With r2SCAN+rVV10, we obtain for I4/mmm In(101) on I4/mmm Tb2O2Te(101) (remark: this method failed a lab check: work of separation) a work of separation of 0.76 J/m².